Computed values

GGA-PBE predicts that NiAu (P4/mmm) (spins alternating (100) planes) has a net magnetic moment μ of 0.0 μ_B/atom. GGA-PBE gives the manganese iron germanide MnFeGe<sub>4</sub> (I422) a net magnetic moment μ of 0.4 μ_B/atom. revPBE predicts that Fe2Ni (P-3m1) has a net magnetic moment μ of 1.9 μ_B/atom. PW91 gives alpha-Fe a net magnetic moment μ of 2.2 μ_B/atom. Experimentally, it has a saturation moment per atom of 2.22 μB (ground state). GGA-PBE gives Mn<sub>2</sub>Fe<sub>4</sub>CdSn intermetallic (R-3m) a net magnetic moment μ of 1.8 μ_B/atom. rVV10 predicts that Fe<sub>2</sub>Co<sub>3</sub>PtNi<sub>2</sub> intermetallic (Pmmm) has a net magnetic moment μ of 1.4 μ_B/atom. WC gives Bi₂RuLaO₆ (R3) a net magnetic moment μ of 0.1 μ_B/atom. PBE+U gives EuNi<sub>3</sub>Ga<sub>2</sub> intermetallic (P6/mmm) a net magnetic moment μ of 1.2 μ_B/atom. GGA-PBE predicts that Heusler MnRu<sub>2</sub>Si (Fm-3m) (-1.5% biaxial strain in the (001) plane) has a net magnetic moment μ of 0.8 μ_B/atom. r²SCAN predicts that ZrVN2 (P-3m1) has a net magnetic moment μ of 0.4 μ_B/atom. rev-vdW-DF2 gives the molybdenum rhenium selenide MoReSe<sub>4</sub> (P-6m2) a net magnetic moment μ of 0.1 μ_B/atom. GGA-PBE predicts that the niobium molybdenum vanadium oxide NbMoV<sub>2</sub>O<sub>8</sub> (Pmmm) (-0.8% biaxial strain in the (001) plane) has a net magnetic moment μ of 0.3 μ_B/atom. PBE+U predicts that the vanadium rhenium oxide VReO<sub>4</sub> (Cmcm) has a net magnetic moment μ of 0.0 μ_B/atom. GGA-PBE predicts that the cobalt ruthenium silicide Co<sub>2</sub>RuSi (Fm-3m) (on the lattice of Co2FeSi) has a net magnetic moment μ of 0.9 μ_B/atom. GGA-PBEsol predicts that MnP-type FeAs (Pnma) (remark: not the ground state) has a net magnetic moment μ of 0.2 μ_B/atom. revTPSS predicts that the vanadium oxide VO<sub>2</sub> (Fd-3m) has a net magnetic moment μ of 0.3 μ_B/atom.